First-principles data

triclinic Mg3Zn3S2Se2Te2 in P1, #1 was studied in DFT (PBEsol), where its electron effective mass equals 0.15 m_e.

In2Al3GaAs4P2 in Cm was studied in DFT (r2SCAN), where its electron effective mass equals 0.11 m_e.

Within DFT (PBEsol), tetragonal Li2GaBS4 in I-4, #82 is found to have an electron effective mass of 0.47 m_e.

monoclinic BaSr3Ca2O6 in C2/m, #12 was studied in DFT (r2SCAN) (remark: doubtful), where its electron effective mass equals 0.54 m_e.

orthorhombic SrPdH4 in Immm, #71 was studied in vdW-DF2, where its electron effective mass equals 0.53 m_e.

Within hybrid DFT (HSE06), monoclinic CsRbH4P2 in Pm, #6 is found to have an electron effective mass of 0.38 m_e.

tetragonal LiNaMoS4 in I-4, #82 was studied in DFT (PBEsol), where its electron effective mass equals 1.32 m_e.

Within hybrid DFT (HSE06), triclinic RbSbCl3F in P1, #1 is found to have an electron effective mass of 1.26 m_e.

Within r2SCAN+rVV10, Pb2Hg2Se3Te in P3m1 is found to have an electron effective mass of 0.17 m_e.

tetragonal BaTiN2 in P4/nmm, #129 was studied in DFT (PBEsol) (remark: doubtful), where its electron effective mass equals 0.22 m_e.

Within BLYP, monoclinic PBiO5 in C2/c, #15 is found to have an electron effective mass of 1.11 m_e.

Within hybrid DFT (HSE06), Ag2SnSe2Te in Cmc21 is found to have an electron effective mass of 0.10 m_e.